Simulation summary

crystal  space group  system  functional  lowest optical phonon frequency at Γ (imaginary shown as negative) [cm^-1]
BeCu₂Cl₄  I4̄2m  under 16 GPa  PBEsol  46.50
BaCuGe  P6₃/mmc  -  PET-MAD-S 1.6 (machine-learned potential)  66.03
SrCuAgPbSSe₃  P1  -  r2SCAN  23.26
CuInSnTe4  I-4  -  PBEsol  47.24
SrAgO₂  P4/mmm  -  PBEsol  92.82
ZnScSe₂  R3̄m  -  PET-OMat-S (machine-learned potential)  74.11
Nb₄Mn  I4/m  -  HSE06  150.5
tungsten oxytribromide (WOBr₃)  C2/m  uniaxial ε_[100] = +2%, ε⊥ = 0  r²SCAN+rVV10  31.11